Calculated properties

Within PET-MAD, on structures that it relaxed and DFT didn't, the ScZr3C3O(102) surface in Amm2 (remark: on the second side of (102), next to C and Zr) is found to have a barrier to splitting gaseous H2 by a learned potential, which relaxed the structures of 0.19 eV, a barrier to splitting adsorbed H2 by a learned potential, which relaxed the structures of 0.37 eV, a transition-state energy for splitting H2 by a learned potential, which relaxed the structures of 0.19 eV and an energy of H2's fragments side by side by a learned potential, which relaxed the structures of -0.50 eV.